Compound, Symmetry, Method, MAE/V [MJ/m³], Magnetocrystalline energy [meV per magnetic atom]
Ti3MnCo2, P4/mmm, r²SCAN with spin–orbit coupling, -0.011, -0.0027